We ran RPBE on r2SCAN geometries on dissolved Au in RhAl in Pm-3m (rich limits set by the pure elements or spontaneous vacancies, ignoring other compounds) (remark: the same calculation in r2SCAN missed its lab check; this route is in doubt) and found that its Rh-rich equilibrium activation enthalpy of diffusion via V_Rh, with its most stable site as the zero of energy is 6.14 eV and its Al-rich equilibrium activation enthalpy of diffusion via V_Rh, with its most stable site as the zero of energy is 2.86 eV.